DFT results

zinc blende gallium monophosphide, Ga-on-P antisite defect, charge +1, spin 3/2, about Td symmetry, nucleus: P with 4 Ga at 2.35 to 2.36 Å, 7.72 Å from the atom with the most spin, mean of 12 alike by HSE (remark: the ground state is unsure; the isotropic part lacks core polarization) → principal ³¹P hyperfine value (smallest in size) 4.74 MHz, principal ³¹P hyperfine value (middle in size) 4.84 MHz, principal ³¹P hyperfine value (largest in size) 10.5 MHz
bond-breaking step CH3OH* → CH3* + OH* on Mo(321) with a pre-adsorbed PhEt layer of 1.2 nm⁻², 1.67 nm² cell, PhEt: ethylbenzene by harmonic transition-state theory on optB88-vdW//rev-vdW-DF2 (remark: the same calculation in rev-vdW-DF2 missed its lab check on clean surfaces' barriers) → log10 of the forward rate constant in s⁻¹ (200 °C) 5.5, log10 of the forward rate constant in s⁻¹ (300 °C) 6.8, log10 of the forward rate constant in s⁻¹ (400 °C) 7.7, log10 of the backward rate constant in s⁻¹ (300 °C, per site at unit coverages) -14.9
atomic I adsorbed on Si-terminated MnP-type RhSi(011) (axes b < a < c) precovered with 4.4 PF3 per nm², in-plane cell area 1.58 nm² by optB88-vdW//rev-vdW-DF2 (remark: the same calculation in rev-vdW-DF2 missed its lab check on clean surfaces) → adsorption energy (negative if bound) -2.22 eV, change in adsorption energy from the clean surface (positive if weaker) 0.32 eV
amorphous ternary oxide containing indium and zinc in a mole ratio of 1 to 1, O atom (bonded to 1 In and 3 Zn; 3.15 Å from the defect) at an O vacancy (charge 0; the missing O was bonded to 1 In and 3 Zn; nearest metals In at 1.9 Å, Zn at 2.0 Å, Zn at 2.3 Å, Zn at 2.4 Å and In at 2.9 Å) by r²SCAN (remark: not checked against measurements; a learned potential made the glass; it may ionize in a larger cell; with the core hole its sign may differ) → initial-state O 1s binding-energy shift (relative to its element's mean in the defect-free film) -0.06 eV, initial-state O 1s binding-energy shift (relative to the same atom without the defect) 0.12 eV
elementary step Al(CH3)2Cl2* → Al(CH3)2Cl* + Cl* at the Al/Ru-terminated (110) surface of RuAl by optB88-vdW//rev-vdW-DF2 (remark: the same calculation in rev-vdW-DF2 missed its lab check; a bond is so stretched that an adsorbate may be little more than its pieces; no saddle was found on the path; further bonds break past the saddle; the top lies below the separated reactants or products) → energy of the proposed path's top above the adsorbed reactant -0.08 eV
Al_W-V_S defect pair in a free-standing 2H-WS2 monolayer by r²SCAN+rVV10 (remark: such values missed their lab check) → transition level above valence band (+1/0) 0.04 eV, transition level below conduction band (+1/0) 1.94 eV, transition level relative to the vacuum level (+1/0) -5.92 eV, transition level above valence band (0/-1) 1.05 eV, transition level below conduction band (0/-1) 0.93 eV, transition level relative to the vacuum level (0/-1) -4.91 eV
aqueous cleavage of the Ge-O bond of Ge(GeH3)3-OGeH3 (a cluster model of germanium's native oxide) by F⁻, 3 added explicit waters, c(etchant) = 1 mol/L, along the associative path by LC-ωPBE-D3(BJ)/SMD//B3LYP-D4 (remark: this method missed its lab check; no saddle was found, so a constrained structure stands in for it) → Gibbs energy of the first transition state relative to the separated reactants (Ge-F forms, 25 °C) 64.2 kJ/mol, Gibbs energy of the second transition state relative to the separated reactants (Ge-O breaks, 25 °C) 90.0 kJ/mol
B_Si + H near the 4H-SiC/SiO2 interface (polar faces), d = 3.7 Å into 4H-SiC, interface 1: SiO2/Si-face 4H-SiC(0001) by r²SCAN (remark: one site in one model; one charge is only metastable; the same calculation in HSE06 missed its lab check) → transition level above valence band of 4H-SiC (0/-1) 2.99 eV